DFT-r2SCAN gives Ag at the Σ3 (112)[1-10] symmetric tilt grain boundary in bcc W (one solute atom per 0.74 nm²) (remark: not checked against measurements) a free-surface segregation energy from a substitutional site in bulk W (negative if bound) (solute left where the cleavage finds it) of -2.28 eV.